First-principles data

Crystal; Space group; Case; measured; Theory; Remark; Electron effective mass [electron masses]
BiSbTe3; P2/m, #10; freestanding sheet, 1-layer slab; -; PBE+D3(BJ); -; 0.10
AlSb; F-43m; -; electron mass 0.39 m_e (zincblende, X minimum); PBE+D3(BJ); -; 0.32
ordered Hf0.5Zr0.5S2; P2_1/m, #11; -; -; PBE+D3(BJ); doubtful; 0.59
β-GaS; P6_3/mmc, #194; freestanding sheet, 2-layer stack; -; revPBE+D3(BJ); -; 0.54
MoSeTe; P-3m1, #164; freestanding sheet, 1-layer slab; -; DFT-LDA; -; 0.63
Li4Zn4As3P; P-43m, #215; -; -; RPBE; -; 0.06
Na2Li2Ba3SrH12; P-4m2, #115; -; -; GGA-PBE; -; 0.40
ordered Mg0.2Zn0.8O; Imm2, #44; -; -; GGA-PBEsol; -; 0.19
CsKAgGaF6; F-43m, #216; -; -; WC; -; 0.44
Ca12N4AsP3; Pm, #6; -; -; GGA-PBEsol; -; 0.43
Zr2O2STe; P2_1, #4; -; -; DFT-LDA; -; 0.91
CeZr3O8; Pm-3m; -; -; RPBE; doubtful; 8.12
B2Nb2S7O; Cm; -; -; GGA-PBEsol; doubtful: the gap is so narrow that the bands may be inverted; 0.56
MnBi2Se2Te2; R3m, #160; -; -; PBE+D3(BJ); doubtful; 0.14
GaBAl10N12; P1, #1; -; -; GGA-PBE; -; 0.32
Ba3SrF4Cl4; I4mm, #107; -; -; GGA-PBE; -; 0.60
MgTiO3; C2/m; -; -; GGA-PBE; doubtful; 5.03
GaTe; R3m, #160; -; -; SCAN; doubtful: the gap is so narrow that the bands may be inverted; 0.23
CsKGe2I6; R3m, #160; -; -; r²SCAN; -; 0.32
W3MoSe4Te2S2; Pm, #6; -; -; GGA-PBEsol; -; 0.53
SnPtS2Se2; P2/m, #10; freestanding sheet, 2-layer stack; -; r2SCAN+D3(BJ); -; 0.56
HfSiC2; P3m1, #156; -; -; GGA-PBE; -; 0.77
Hf4TiSnSi2O16; P-4m2; -; -; r²SCAN; -; 0.76
HfGeO4; Pc, #7; -; -; GGA-PBE; -; 0.53
2H beta-GaSe; -; freestanding sheet, 2-layer stack; -; PBE+D3(BJ); -; 0.14
Ga2AlInO6; Cm, #8; -; -; GGA-PBE; -; 0.25
Mg4Sn2SiGeN8; P1; -; -; optB86b-vdW; -; 0.24
CsKSnCl6; F-43m, #216; -; -; r²SCAN; -; 0.52
Janus SnSSe; -; freestanding sheet, 3-layer stack; -; DFT-LDA; -; 0.34
AlNbN2Br2; Pm, #6; -; -; PBE+D3(BJ); -; 0.73
MgCdZn4O6; Cm, #8; -; -; GGA-PBE; -; 0.16
Sr5CdO6; Pmmm, #47; -; -; GGA-PBEsol; -; 0.40